Calculated properties

Calculations on Pd(111) on SrO(001) (rock salt structure) with r²SCAN+rVV10 with HSE06 band edges yield an E_c − E_F at the interface of 2.97 eV.
Calculations on tetragonal ZnGeP2 (100) on an orthorhombic BaI2 (100) substrate with r²SCAN+rVV10 yield a W_sep of 0.63 J/m2, a shortest nearest-neighbor distance across the interface of 2.70 Å and a dipole-induced potential shift at the interface of 0.28 eV.